Relaxed structures from a DFT study of a Si vacancy near the interface of pseudomorphic Ge on Si(001)

They can include metastable forms and reference structures, such as a clean host or a free molecule. Learned potentials proposed many of the starting structures, and made any amorphous part.

A periodic cell (Ge120Si119), relaxed in HSE06:
239
Lattice="12.174 0 0 0 12.174 0 0 0 33.8162" pbc="T T T"
Ge 7.924 0.621 0.651
Ge 11.572 1.829 0.673
Ge 3.037 3.043 0.673
Ge 6.685 4.251 0.651
Ge 10.346 5.483 0.675
Ge 1.824 6.697 0.681
Ge 5.478 7.911 0.669
Ge 9.13 9.134 0.669
Ge 0.61 10.349 0.682
Ge 4.263 11.562 0.675
Ge 0.002 0.003 2.147
Ge 3.652 1.217 2.143
Ge 7.304 2.436 2.133
Ge 10.957 3.655 2.143
Ge 2.432 4.868 2.147
Ge 6.083 6.078 2.132
Ge 9.737 7.309 2.144
Ge 4.871 9.736 2.144
Ge 8.525 10.967 2.132
Ge 1.217 8.523 2.151
Ge 1.828 0.61 3.612
Ge 5.48 1.826 3.604
Ge 9.128 3.045 3.604
Ge 0.606 4.261 3.612
Ge 4.261 5.477 3.607
Ge 7.908 6.692 3.602
Ge 11.562 7.914 3.612
Ge 3.046 9.131 3.612
Ge 6.7 10.353 3.602
Ge 10.347 11.568 3.608
Ge 6.087 0.001 5.074
Ge 9.736 1.219 5.075
Ge 1.217 2.436 5.079
Ge 4.872 3.652 5.075
Ge 8.521 4.87 5.074
Ge 12.172 6.088 5.08
Ge 3.654 7.303 5.078
Ge 7.304 8.522 5.069
Ge 10.955 9.742 5.077
Ge 2.436 10.957 5.079
Ge 7.912 0.609 6.544
Ge 11.563 1.826 6.544
Ge 3.045 3.045 6.544
Ge 6.696 4.262 6.544
Ge 10.345 5.478 6.545
Ge 1.826 6.696 6.544
Ge 5.48 7.915 6.542
Ge 9.128 9.129 6.542
Ge 0.608 10.349 6.544
Ge 4.263 11.566 6.544
Ge 12.172 0 8.012
Ge 3.653 1.219 8.012
Ge 7.304 2.435 8.012
Ge 10.955 3.652 8.013
Ge 2.436 4.87 8.013
Ge 6.089 6.09 8.012
Ge 9.737 7.305 8.013
Ge 1.217 8.522 8.013
Ge 4.87 9.74 8.013
Ge 8.519 10.955 8.012
Ge 1.826 0.609 9.478
Ge 5.479 1.826 9.481
Ge 9.129 3.044 9.481
Ge 0.608 4.262 9.478
Ge 4.263 5.479 9.48
Ge 7.913 6.698 9.484
Ge 11.564 7.914 9.479
Ge 3.044 9.13 9.48
Ge 6.695 10.346 9.484
Ge 10.345 11.566 9.479
Ge 9.736 1.218 10.949
Ge 1.217 2.435 10.945
Ge 4.872 3.652 10.949
Ge 12.172 6.087 10.947
Ge 3.654 7.304 10.948
Ge 10.954 9.74 10.948
Ge 2.436 10.957 10.947
Ge 6.087 0.001 10.95
Ge 8.521 4.87 10.95
Ge 7.304 8.522 10.957
Ge 7.912 0.61 12.421
Ge 11.564 1.829 12.412
Ge 3.044 3.041 12.412
Ge 6.697 4.26 12.421
Ge 10.346 5.481 12.416
Ge 1.826 6.695 12.412
Ge 5.477 7.906 12.423
Ge 9.131 9.138 12.423
Ge 0.608 10.35 12.412
Ge 4.261 11.563 12.416
Ge -0.001 0.004 13.878
Ge 3.651 1.216 13.882
Ge 7.304 2.435 13.892
Ge 10.957 3.654 13.882
Ge 2.434 4.867 13.878
Ge 6.082 6.078 13.896
Ge 9.735 7.307 13.886
Ge 1.217 8.522 13.876
Ge 4.872 9.738 13.886
Ge 8.525 10.966 13.896
Ge 1.822 0.61 15.345
Ge 0.612 4.26 15.345
Ge 11.566 7.916 15.343
Ge 3.041 9.128 15.343
Ge 5.473 1.823 15.353
Ge 9.135 3.046 15.353
Ge 4.251 5.462 15.359
Ge 7.911 6.697 15.356
Ge 6.697 10.346 15.356
Ge 10.357 11.581 15.36
Ge 6.084 -0.001 16.824
Ge 9.759 1.238 16.84
Ge 1.217 2.435 16.821
Ge 4.848 3.632 16.84
Ge 8.524 4.871 16.824
Ge 0.006 6.089 16.81
Ge 3.646 7.301 16.814
Ge 7.304 8.522 16.832
Ge 10.961 9.742 16.814
Ge 2.428 10.955 16.81
Si 7.921 0.61 18.22
Si 6.686 4.259 18.219
Si 10.362 5.48 18.224
Si 1.824 6.697 18.228
Si 5.463 7.917 18.229
Si 9.144 9.127 18.229
Si 0.609 10.347 18.228
Si 4.245 11.563 18.224
Si 11.588 1.855 18.266
Si 3.02 3.014 18.266
Si 3.612 1.166 19.632
Si 7.304 2.435 19.568
Si 10.995 3.703 19.631
Si 2.433 4.875 19.592
Si 6.083 6.088 19.573
Si 9.773 7.301 19.583
Si 1.217 8.522 19.59
Si 4.834 9.743 19.584
Si 8.525 10.955 19.573
Si 0.001 12.169 19.592
Si 5.473 1.813 20.921
Si 9.135 3.056 20.921
Si 4.26 5.473 20.941
Si 7.93 6.689 20.902
Si 6.678 10.354 20.902
Si 10.348 11.57 20.942
Si 1.784 0.52 21.036
Si 0.65 4.348 21.034
Si 11.587 7.92 20.976
Si 3.021 9.123 20.977
Si 7.303 8.522 22.22
Si 9.719 1.224 22.274
Si 1.217 2.435 22.298
Si 4.888 3.645 22.274
Si 8.557 4.886 22.275
Si 3.67 7.302 22.314
Si 10.936 9.74 22.314
Si 6.05 12.158 22.275
Si 0.125 6.233 22.47
Si 2.307 10.808 22.473
Si 7.884 0.606 23.62
Si 11.548 1.825 23.625
Si 3.06 3.045 23.625
Si 6.723 4.264 23.62
Si 10.384 5.516 23.64
Si 5.529 7.903 23.591
Si 9.077 9.141 23.59
Si 4.223 11.527 23.641
Si 2.007 6.939 23.94
Si 0.423 10.101 23.945
Si 3.64 1.204 24.979
Si 7.304 2.435 24.976
Si 10.969 3.666 24.979
Si 2.493 4.885 24.989
Si 6.119 6.088 24.968
Si 9.744 7.359 24.951
Si 4.864 9.686 24.952
Si 8.489 10.957 24.968
Si 12.115 12.159 24.991
Si 11.665 8.221 26.009
Si 2.944 8.829 26.014
Si 1.799 0.575 26.306
Si 5.479 1.802 26.322
Si 9.129 3.069 26.322
Si 0.636 4.296 26.306
Si 4.323 5.425 26.348
Si 7.936 6.718 26.325
Si 6.672 10.327 26.326
Si 10.284 11.621 26.349
Si 0.06 6.273 27.475
Si 2.376 10.775 27.478
Si 3.671 7.273 27.629
Si 10.938 9.774 27.629
Si 9.703 1.26 27.697
Si 1.217 2.436 27.661
Si 4.905 3.612 27.697
Si 8.54 4.898 27.67
Si 7.305 8.523 27.678
Si 6.069 12.148 27.67
Si 10.415 5.574 28.919
Si 4.195 11.473 28.92
Si 7.886 0.611 29.037
Si 11.565 1.843 29.019
Si 3.044 3.029 29.019
Si 6.722 4.261 29.037
Si 1.828 6.711 28.972
Si 5.474 7.913 29.01
Si 9.135 9.133 29.009
Si 0.607 10.335 28.973
Si 3.627 1.156 30.319
Si 10.981 3.717 30.318
Si 2.422 4.875 30.348
Si 0.012 12.171 30.348
Si 7.304 2.436 30.394
Si 6.081 6.087 30.371
Si 9.753 7.315 30.36
Si 1.217 8.523 30.352
Si 4.855 9.731 30.36
Si 8.528 10.959 30.371
Si 1.824 0.6 31.724
Si 5.453 1.798 31.703
Si 9.155 3.074 31.702
Si 0.611 4.272 31.724
Si 4.247 5.48 31.718
Si 7.918 6.699 31.717
Si 11.574 7.919 31.726
Si 3.035 9.127 31.726
Si 6.691 10.347 31.717
Si 10.362 11.566 31.719
Si 9.76 1.236 33.059
Si 1.217 2.436 33.072
Si 4.848 3.636 33.059
Si 8.522 4.875 33.077
Si 0.001 6.093 33.085
Si 3.646 7.302 33.083
Si 7.304 8.523 33.075
Si 10.962 9.743 33.084
Si 2.434 10.953 33.086
Si 6.086 12.171 33.077

A periodic cell (Ge120Si119, charge -1, net moment 1 μB), relaxed in HSE06:
239
Lattice="12.174 0 0 0 12.174 0 0 0 33.8162" pbc="T T T"
Ge 7.935 0.641 0.655
Ge 11.578 1.848 0.672
Ge 3.048 3.063 0.675
Ge 6.703 4.28 0.662
Ge 10.361 5.499 0.676
Ge 1.837 6.714 0.679
Ge 5.493 7.928 0.667
Ge 9.145 9.15 0.672
Ge 0.622 10.365 0.678
Ge 4.276 11.581 0.671
Ge 0.008 0.018 2.143
Ge 3.659 1.232 2.14
Ge 7.311 2.453 2.136
Ge 10.964 3.669 2.145
Ge 2.44 4.885 2.149
Ge 6.095 6.101 2.14
Ge 9.748 7.323 2.146
Ge 1.226 8.537 2.149
Ge 4.881 9.752 2.141
Ge 8.535 10.983 2.132
Ge 1.835 0.62 3.609
Ge 5.487 1.838 3.604
Ge 9.135 3.056 3.607
Ge 0.615 4.271 3.613
Ge 4.27 5.489 3.608
Ge 7.92 6.706 3.607
Ge 11.573 7.924 3.613
Ge 3.055 9.141 3.61
Ge 6.709 10.364 3.601
Ge 10.356 11.578 3.608
Ge 6.091 0.009 5.074
Ge 9.741 1.227 5.076
Ge 1.221 2.442 5.079
Ge 4.874 3.66 5.075
Ge 8.525 4.878 5.077
Ge 0.003 6.095 5.081
Ge 3.658 7.312 5.077
Ge 7.31 8.534 5.072
Ge 10.96 9.749 5.077
Ge 2.44 10.965 5.077
Ge 7.916 0.611 6.544
Ge 11.568 1.829 6.544
Ge 3.049 3.047 6.544
Ge 6.7 4.264 6.544
Ge 10.35 5.481 6.546
Ge 1.831 6.699 6.545
Ge 5.485 7.919 6.542
Ge 9.134 9.134 6.544
Ge 0.613 10.351 6.544
Ge 4.266 11.569 6.543
Ge -0.001 0 8.012
Ge 3.653 1.218 8.012
Ge 7.304 2.435 8.012
Ge 10.956 3.652 8.014
Ge 2.436 4.87 8.013
Ge 6.088 6.089 8.012
Ge 9.738 7.305 8.014
Ge 1.217 8.522 8.013
Ge 4.87 9.74 8.012
Ge 8.519 10.956 8.013
Ge 1.827 0.604 9.477
Ge 5.479 1.822 9.48
Ge 9.129 3.039 9.481
Ge 0.609 4.257 9.48
Ge 4.263 5.474 9.48
Ge 7.913 6.691 9.482
Ge 11.564 7.909 9.48
Ge 3.044 9.125 9.479
Ge 6.694 10.341 9.482
Ge 10.346 11.561 9.479
Ge 9.733 1.21 10.948
Ge 1.215 2.428 10.946
Ge 4.868 3.645 10.95
Ge 12.168 6.08 10.949
Ge 3.648 7.296 10.949
Ge 10.949 9.732 10.948
Ge 2.431 10.949 10.946
Ge 6.083 12.167 10.949
Ge 8.517 4.862 10.951
Ge 7.297 8.512 10.954
Ge 7.908 0.597 12.417
Ge 11.562 1.816 12.411
Ge 3.041 3.03 12.415
Ge 6.692 4.247 12.421
Ge 10.342 5.468 12.418
Ge 1.822 6.682 12.415
Ge 5.471 7.894 12.423
Ge 9.124 9.121 12.418
Ge 0.604 10.336 12.411
Ge 4.257 11.551 12.414
Ge 3.645 1.2 13.883
Ge 7.297 2.418 13.89
Ge 10.951 3.637 13.883
Ge 2.427 4.852 13.883
Ge 6.072 6.063 13.896
Ge 9.726 7.292 13.886
Ge 1.208 8.507 13.878
Ge 4.861 9.723 13.884
Ge 8.512 10.945 13.888
Ge 12.166 12.161 13.877
Ge 1.816 0.589 15.344
Ge 11.557 7.895 15.344
Ge 3.033 9.109 15.345
Ge 10.344 11.55 15.347
Ge 5.469 1.802 15.354
Ge 9.129 3.023 15.35
Ge 0.603 4.24 15.35
Ge 4.244 5.443 15.365
Ge 7.9 6.68 15.354
Ge 6.685 10.329 15.353
Ge 9.741 1.198 16.825
Ge 1.206 2.409 16.82
Ge 4.841 3.605 16.841
Ge 8.511 4.848 16.816
Ge 12.165 6.068 16.814
Ge 3.634 7.282 16.818
Ge 7.286 8.504 16.829
Ge 10.948 9.72 16.814
Ge 2.416 10.934 16.813
Ge 6.072 12.149 16.829
Si 7.912 0.581 18.224
Si 11.567 1.803 18.243
Si 6.68 4.235 18.218
Si 10.341 5.456 18.222
Si 1.812 6.671 18.23
Si 5.451 7.896 18.233
Si 9.125 9.107 18.225
Si 0.597 10.319 18.229
Si 4.234 11.537 18.23
Si 3.013 2.981 18.265
Si 3.597 1.135 19.642
Si 7.291 2.407 19.569
Si 10.962 3.642 19.588
Si 2.423 4.84 19.582
Si 6.069 6.061 19.57
Si 9.745 7.283 19.58
Si 1.201 8.495 19.593
Si 4.818 9.718 19.594
Si 8.517 10.929 19.584
Si 12.166 12.137 19.597
Si 5.46 1.791 20.926
Si 9.122 3.027 20.921
Si 4.247 5.457 20.936
Si 7.903 6.677 20.912
Si 6.663 10.334 20.91
Si 0.61 4.261 20.965
Si 11.562 7.881 20.963
Si 3.006 9.085 20.987
Si 10.347 11.532 20.955
Si 1.774 0.471 21.054
Si 7.256 8.503 22.247
Si 9.721 1.2 22.28
Si 1.21 2.399 22.289
Si 4.87 3.627 22.27
Si 8.533 4.862 22.273
Si 3.606 7.25 22.323
Si 10.94 9.701 22.333
Si 6.041 12.14 22.285
Si 0.084 6.112 22.361
Si 2.297 10.758 22.503
Si 7.881 0.596 23.625
Si 11.553 1.8 23.634
Si 3.048 3.026 23.626
Si 6.7 4.258 23.618
Si 10.369 5.492 23.615
Si 5.458 7.9 23.614
Si 9.059 9.126 23.59
Si 4.219 11.507 23.658
Si 1.834 6.861 23.819
Si 0.423 10.029 24.005
Si 2.469 4.894 24.932
Si 9.78 7.357 24.938
Si 3.642 1.198 24.978
Si 7.302 2.437 24.974
Si 10.971 3.66 24.972
Si 6.114 6.096 24.967
Si 4.847 9.696 25.006
Si 8.507 10.956 24.977
Si 12.141 12.137 25.002
Si 11.747 8.261 25.931
Si 2.92 9.018 26.161
Si 1.81 0.603 26.328
Si 5.474 1.826 26.324
Si 9.131 3.078 26.318
Si 0.642 4.315 26.29
Si 4.284 5.481 26.32
Si 7.953 6.734 26.307
Si 6.684 10.347 26.327
Si 10.302 11.632 26.353
Si 0.088 6.311 27.44
Si 3.679 7.345 27.629
Si 10.985 9.778 27.604
Si 2.443 10.887 27.591
Si 6.086 0.004 27.677
Si 9.718 1.276 27.696
Si 1.225 2.471 27.658
Si 4.893 3.664 27.673
Si 8.55 4.918 27.661
Si 7.327 8.54 27.674
Si 10.438 5.604 28.893
Si 7.904 0.635 29.038
Si 11.578 1.867 29.018
Si 3.054 3.063 29.019
Si 6.723 4.289 29.021
Si 1.845 6.743 28.963
Si 5.494 7.93 29.011
Si 9.172 9.151 28.991
Si 0.623 10.375 28.988
Si 4.24 11.555 28.992
Si 10.995 3.748 30.307
Si 2.433 4.91 30.344
Si 9.772 7.333 30.35
Si 0.018 0.025 30.36
Si 3.657 1.222 30.36
Si 7.314 2.467 30.387
Si 6.101 6.111 30.374
Si 1.23 8.549 30.351
Si 4.881 9.755 30.367
Si 8.549 10.973 30.361
Si 1.837 0.629 31.73
Si 5.48 1.845 31.729
Si 9.168 3.103 31.693
Si 0.623 4.297 31.719
Si 4.261 5.505 31.717
Si 7.94 6.717 31.715
Si 11.587 7.939 31.723
Si 3.051 9.15 31.724
Si 6.715 10.365 31.719
Si 10.369 11.591 31.724
Si 6.104 0.018 33.077
Si 9.764 1.262 33.057
Si 1.225 2.462 33.075
Si 4.866 3.675 33.076
Si 8.538 4.896 33.079
Si 0.013 6.114 33.084
Si 3.659 7.325 33.082
Si 7.323 8.54 33.075
Si 10.973 9.762 33.082
Si 2.446 10.975 33.083

A periodic cell (Ge120Si119, charge -2), relaxed in HSE06:
239
Lattice="12.174 0 0 0 12.174 0 0 0 33.8162" pbc="T T T"
Ge 7.872 0.59 0.668
Ge 11.537 1.812 0.677
Ge 3.018 3.034 0.674
Ge 6.658 4.235 0.66
Ge 10.301 5.471 0.656
Ge 1.793 6.688 0.671
Ge 5.443 7.903 0.672
Ge 9.09 9.119 0.66
Ge 0.578 10.338 0.673
Ge 4.228 11.552 0.674
Ge 3.631 1.209 2.144
Ge 7.28 2.422 2.14
Ge 10.928 3.649 2.133
Ge 2.413 4.864 2.142
Ge 6.059 6.07 2.132
Ge 9.709 7.297 2.135
Ge 1.194 8.515 2.144
Ge 4.847 9.73 2.146
Ge 8.495 10.944 2.139
Ge 12.153 12.164 2.148
Ge 1.807 0.603 3.611
Ge 5.458 1.819 3.61
Ge 9.11 3.034 3.604
Ge 0.584 4.256 3.602
Ge 4.24 5.473 3.608
Ge 7.888 6.683 3.601
Ge 11.539 7.905 3.603
Ge 3.022 9.124 3.61
Ge 6.675 10.339 3.61
Ge 10.325 11.556 3.606
Ge 9.728 1.212 5.074
Ge 1.204 2.435 5.074
Ge 4.858 3.65 5.077
Ge 8.51 4.864 5.073
Ge 12.161 6.084 5.073
Ge 3.641 7.302 5.078
Ge 7.291 8.513 5.074
Ge 10.943 9.733 5.075
Ge 2.424 10.954 5.079
Ge 6.077 12.17 5.078
Ge 7.905 0.607 6.544
Ge 11.557 1.823 6.542
Ge 3.033 3.043 6.543
Ge 6.688 4.259 6.544
Ge 10.338 5.474 6.542
Ge 1.816 6.693 6.542
Ge 5.469 7.911 6.546
Ge 9.12 9.125 6.542
Ge 0.599 10.345 6.543
Ge 4.253 11.563 6.546
Ge 0.001 0.001 8.012
Ge 3.653 1.22 8.012
Ge 7.306 2.436 8.013
Ge 10.958 3.652 8.012
Ge 2.435 4.872 8.013
Ge 6.089 6.088 8.014
Ge 9.739 7.304 8.011
Ge 1.218 8.523 8.012
Ge 4.871 9.741 8.014
Ge 8.523 10.956 8.011
Ge 1.831 0.61 9.48
Ge 5.482 1.829 9.481
Ge 9.134 3.046 9.48
Ge 0.613 4.261 9.48
Ge 4.264 5.481 9.481
Ge 7.917 6.699 9.482
Ge 11.568 7.915 9.479
Ge 3.047 9.133 9.481
Ge 6.7 10.352 9.481
Ge 10.351 11.567 9.479
Ge 9.752 1.223 10.949
Ge 1.233 2.439 10.95
Ge 8.534 4.875 10.949
Ge 0.012 6.092 10.947
Ge 10.97 9.745 10.947
Ge 6.101 0.007 10.951
Ge 4.883 3.659 10.95
Ge 3.667 7.311 10.95
Ge 7.32 8.531 10.951
Ge 2.45 10.962 10.95
Ge 7.93 0.618 12.42
Ge 11.582 1.832 12.416
Ge 3.062 3.047 12.419
Ge 6.712 4.269 12.418
Ge 10.363 5.486 12.415
Ge 1.841 6.702 12.414
Ge 5.497 7.922 12.418
Ge 9.148 9.143 12.419
Ge 0.624 10.354 12.415
Ge 4.279 11.571 12.42
Ge 0.025 0.009 13.885
Ge 3.682 1.225 13.891
Ge 7.33 2.448 13.889
Ge 10.981 3.662 13.883
Ge 2.458 4.879 13.882
Ge 6.115 6.1 13.887
Ge 9.764 7.316 13.883
Ge 1.244 8.531 13.883
Ge 4.9 9.75 13.89
Ge 8.552 10.973 13.892
Ge 0.634 4.272 15.349
Ge 4.287 5.491 15.345
Ge 11.593 7.925 15.347
Ge 3.072 9.141 15.349
Ge 1.853 0.617 15.351
Ge 5.512 1.832 15.36
Ge 9.159 3.06 15.353
Ge 7.945 6.711 15.354
Ge 6.731 10.359 15.358
Ge 10.381 11.585 15.361
Ge 6.139 0.01 16.837
Ge 9.782 1.247 16.833
Ge 1.248 2.447 16.819
Ge 4.902 3.67 16.816
Ge 8.568 4.891 16.825
Ge 0.038 6.103 16.819
Ge 3.688 7.318 16.82
Ge 7.35 8.537 16.833
Ge 10.996 9.752 16.821
Ge 2.473 10.968 16.822
Si 3.074 3.061 18.221
Si 6.735 4.278 18.218
Si 10.396 5.504 18.241
Si 1.861 6.716 18.23
Si 5.516 7.927 18.228
Si 9.184 9.142 18.245
Si 0.648 10.36 18.231
Si 4.304 11.574 18.23
Si 7.974 0.615 18.252
Si 11.605 1.864 18.25
Si 0.035 0.018 19.579
Si 3.688 1.236 19.571
Si 7.35 2.459 19.577
Si 11.022 3.705 19.621
Si 2.47 4.886 19.58
Si 6.132 6.099 19.579
Si 9.811 7.327 19.614
Si 1.265 8.541 19.595
Si 4.912 9.749 19.591
Si 8.603 10.962 19.619
Si 1.858 0.628 20.922
Si 5.519 1.841 20.925
Si 9.174 3.072 20.942
Si 4.298 5.492 20.926
Si 7.963 6.711 20.936
Si 6.753 10.354 20.942
Si 0.671 4.348 21.006
Si 11.639 7.944 20.998
Si 3.087 9.148 20.96
Si 10.445 11.546 21.004
Si 6.117 0.012 22.28
Si 9.772 1.231 22.285
Si 1.246 2.454 22.279
Si 4.904 3.664 22.283
Si 8.586 4.903 22.309
Si 3.7 7.3 22.3
Si 7.382 8.533 22.304
Si 2.447 10.99 22.294
Si 0.15 6.202 22.43
Si 11.135 9.751 22.427
Si 7.937 0.61 23.631
Si 11.585 1.849 23.634
Si 3.07 3.041 23.634
Si 6.733 4.284 23.639
Si 5.524 7.946 23.623
Si 4.292 11.547 23.618
Si 10.422 5.539 23.667
Si 9.217 9.14 23.66
Si 1.983 6.908 23.869
Si 0.841 10.271 23.864
Si 12.162 0.001 24.961
Si 3.633 1.19 24.972
Si 7.306 2.434 24.98
Si 10.98 3.675 24.991
Si 2.478 4.882 24.967
Si 6.125 6.115 24.988
Si 4.575 9.635 24.965
Si 8.454 10.929 24.988
Si 9.917 7.373 25.056
Si 2.135 8.828 25.654
Si 1.788 0.599 26.342
Si 5.46 1.807 26.319
Si 9.134 3.047 26.329
Si 0.633 4.292 26.337
Si 4.277 5.48 26.347
Si 7.986 6.727 26.321
Si 11.866 8.021 26.344
Si 6.524 10.282 26.253
Si 10.315 11.54 26.321
Si 3.425 7.385 27.442
Si 2.284 10.748 27.436
Si 7.223 8.516 27.649
Si 6.017 12.116 27.642
Si 9.707 1.197 27.671
Si 1.196 2.441 27.675
Si 4.855 3.633 27.675
Si 8.503 4.871 27.678
Si 12.147 6.109 27.691
Si 10.916 9.709 27.686
Si 5.305 7.905 28.881
Si 4.116 11.454 28.878
Si 7.854 0.579 29.001
Si 11.536 1.817 29.026
Si 3.019 3.027 29.03
Si 6.668 4.251 29.024
Si 10.323 5.47 29.029
Si 1.818 6.666 29.014
Si 9.058 9.123 29.005
Si 0.566 10.355 29.008
Si 3.595 1.134 30.303
Si 5.995 6.109 30.305
Si 1.179 8.508 30.349
Si 4.801 9.712 30.311
Si 7.265 2.41 30.367
Si 10.921 3.64 30.384
Si 2.408 4.853 30.387
Si 9.687 7.302 30.367
Si 8.476 10.944 30.373
Si 12.142 12.164 30.383
Si 1.796 0.595 31.729
Si 5.418 1.777 31.688
Si 9.09 3.022 31.732
Si 0.577 4.246 31.738
Si 4.231 5.464 31.73
Si 7.837 6.694 31.69
Si 11.528 7.907 31.718
Si 3.001 9.115 31.714
Si 6.629 10.328 31.696
Si 10.308 11.556 31.73
Si 9.705 1.203 33.091
Si 1.192 2.421 33.088
Si 4.835 3.617 33.059
Si 8.466 4.867 33.057
Si 12.136 6.081 33.079
Si 3.618 7.295 33.078
Si 7.256 8.514 33.065
Si 10.923 9.729 33.081
Si 2.404 10.939 33.08
Si 6.044 12.151 33.068
